According to PBEsol on HSE06 geometries, B on Ga's site next to Li on Ga's site in wurtzite GaN in P63mc (charge -1, spin 1/2, about C1 symmetry, nucleus: Ga with 4 N at 1.92 to 2.02 Å, 2.02 Å from the atom with the most spin) has a CQ(⁶⁹Ga) of 16.0 MHz and a N↑ − N↓ in the atom's Voronoi cell of -0.002 electrons.
According to PBEsol on HSE06 geometries, the Mg_Ga–Mg_Ga center in monoclinic gallium sesquioxide (charge +1, spin 3/2, on the Ga site with 6 O at a mean 2.00 Å and the Ga site with 6 O at a mean 2.00 Å, about C1 symmetry, nucleus: Ga with 4 O at 1.81 to 1.91 Å, 3.63 Å from the atom with the most spin) has a CQ(⁶⁹Ga) of 24.0 MHz and a N↑ − N↓ in the atom's Voronoi cell of -0.003 electrons.